First-principles data

| Crystal | Symmetry | System | observed | Method | Result |
|---|---|---|---|---|---|
| BrCdF | R-3m, #166 | - | - | the Bethe-Salpeter equation (on r2SCAN's bands) | Eb^BSE (lowest singlet exciton) 0.368 eV |
| S2SeSn3 | Cmc21, #36 | - | - | r²SCAN | ρ 5.16 g/cm3; energy of cohesion 3.50 eV per atom |
| Cl3CsSn | R3m, #160 | - | Cl3CsSn (monoclinic, P21/c): density 3.45 g/cm³ (single crystal, directly measured density) | r2SCAN+rVV10 | ρ 3.50 g/cm3; energy of cohesion 3.33 eV per atom |
| B2Cs2O5Pb | C2, #5 | - | - | r²SCAN | V/N 19.9 A^3/atom |
| LaAuBi2 | P4/nmm | - | - | r²SCAN | formation enthalpy -0.72 eV per atom |
| Ca2GaSi3 | P3m1, #156 | - | - | r²SCAN | V/N 21.0 A^3/atom |
| Br3GeLi | R-3, #148 | gap: G0W0, wavelength: 589, thickness: 500 | - | G₀W₀@r2SCAN | computed G₀W₀ quasiparticle gap to which the spectrum is aligned 4.60 eV |
| Y2Pd6B | P4/mmm | compare: structure | - | RPBE | V_RPBE 17.10 A^3/atom; ΔEf (RPBE) -0.776 eV per atom |
| Ba2Cl6Mg | Fm-3m, #225 | - | - | r2SCAN+rVV10 | ρ 3.79 g/cm3; energy above the convex hull of competing phases 51 meV/atom; energy of cohesion 4.28 eV per atom |
| PdPt2CdIn2 | Cmmm | - | - | r2SCAN+rVV10 | transport spin polarisation Pt (negative for minority spin) 0.0 %; rms electron velocity at the Fermi level 8.73 10⁵ m/s; smallest unscreened plasma frequency for any polarisation direction 3.84 eV; ρ × λ 14.4 10⁻¹⁶ Ω m²; best-axis ρλ product 7.6 10⁻¹⁶ Ω m²; ρλ along the worst axis 28.5 10⁻¹⁶ Ω m² |
| delafossite CoCuO2 | - | - | - | r2SCAN+U | ω_max(Γ) without LO-TO splitting 741 cm-1; position of the strongest IR band 618 cm-1; relative contribution of the strongest band to the total infrared intensity 83 %; maximum IR mode intensity 1154 km/mol per formula unit; total IR intensity per unit volume 35.53 km/mol per Å³ |
| erniggliite (As2S6SnTl2) | - | - | density 5.24 g/cm³ (erniggliite, X-ray density) | rev-vdW-DF2 | ρ 5.12 g/cm3; energy above the convex hull of competing phases -12 meV/atom |